Simulation summary

Compound  Space group  System  Theory  Remark  Result
2H-AgCoO2(11-20) surface  -  5.7 Å film  PBEsol  -  mean distance to the nearest neighbour 1.891 Å; distance between the film's outermost nuclei 4.185 Å; shortest distance between two atoms 1.812 Å
CuGa2SiN4  P-6m2  (11-20) surface, 4.8 Å film  PBEsol  -  surface energy 1.90 J/m2
IrCo2Pt3  P-3m1  -  PBE  doubtful: it includes the strain energy of another functional's geometry  energy of formation 0.03 eV/atom
HfO2  -  (001)-cut slab, about 8 Å thick, with V for the outermost Hf  PBE  -  electron affinity 4.06 eV
WGeSi  C2/m  -  PBEsol  -  volume 14.2 Å³/atom
SiRu  P4/mmm  Pt incorporated on the Ru sublattice (PtRu), under -0.8% of biaxial strain in the (001) plane, 1 in 16  PBE  doubtful  density of states within about 0.4 eV of the Fermi level 0.264 states/eV per atom
Ga2Al3As4Sb  Cm  Cd substituting for Ga (site 1 of 2), 1 in 6  MACE-MPA-0 (machine-learned potential)  -  substitution energy 0.59 eV
monoclinic CoGe  C2/m  (100) surface, 17.4 Å film  MACE-MPA-0 (machine-learned potential)  -  surface energy 1.71 J/m2